Simulation summary

gaseous SiCl2(OMe2), name: dichloro(dimethyl ether)silicon by G0W0@ωB97X-D3(BJ)//ωB97X-D3(BJ) (remark: not checked against measurements) -> binding energy of occupied level 15 (counted from the highest, with levels of like energy grouped) 22.9 eV, binding energy of occupied level 16 (counted from the highest, with levels of like energy grouped) 24.1 eV, binding energy of occupied level 17 (counted from the highest, with levels of like energy grouped) 24.8 eV, binding energy of occupied level 18 (counted from the highest, with levels of like energy grouped) 24.8 eV, binding energy of occupied level 19 (counted from the highest, with levels of like energy grouped) 33.8 eV